DFT results

compound  symmetry  system  theory  remark  result
trigonal TaWMo3N5  P3m1, trigonal  neutral Ta_W center, 40-atom cell, from the pure elements  OFR2  doubtful: it includes the strain energy of another functional's geometry  energy of formation -2.16 eV
tetragonal In2AlAs2Sb(100) slab  I-4m2, tetragonal  4.3 Å film  HSE  -  surface energy 0.44 J m⁻²
monoclinic HfPt4S4Se6  Cm, monoclinic  2D form, 2 layers  optB88-vdW  doubtful  ionization potential (IP) 5.38 eV
orthorhombic ordered In0.4Ga0.6P0.8As0.2(100) slab  Imm2, orthorhombic  6.0 Å film  GGA-PBEsol  -  ionization potential (IP) 5.10 eV
rhombohedral KAgF6  R-3m, rhombohedral  Hg_Ag center, 1 in 4  r²SCAN  -  unit cell dimension a 7.574 Å; c lattice constant 7.162 Å; per-atom volume change ΔV/V0 1.236 %
monoclinic Sr3Au2Ge2(001) slab  C2/m, monoclinic  7.2 Å film  GGA-PBEsol  -  surface energy 0.84 J m⁻²
ordered Hf0.75Ti0.25SSe  -  Nb_Hf center (site 2 of 3) in a sheet, 1 in 9  r2SCAN+D3(BJ)  doubtful  total spin moment ms of the cell 0.500 μB; highest spin magnetic moment among all atomic sites 0.277 μB
monoclinic ordered MoSSe0.5Te0.5  Cm, monoclinic  2D form, 1 layer  HSE06+D3  doubtful  electron affinity (EA) 4.13 eV
VGeSb  -  (100) slab, about 7 Å thick (on the ordered crystal's own axes), with Ta for the outermost V  GGA-PBEsol  -  work function φ 4.39 eV
orthorhombic Sr4Mg2In6Al7Cd  Amm2, orthorhombic  middle pair  OFR2  doubtful: it includes the strain energy of another functional's geometry  energy change ΔE on forming the pair from isolated defects 0.089 eV
orthorhombic Ni3Ag3Al2  Pmm2, orthorhombic  -  r2SCAN+rVV10  -  average DOS within approximately ±0.4 eV of the Fermi level 0.550 states/eV per atom
rhombohedral InGa4N2As3(11-20) slab  R3m, rhombohedral  5.6 Å film  N12  doubtful: it includes the strain energy of another functional's geometry  surface energy 0.26 J m⁻²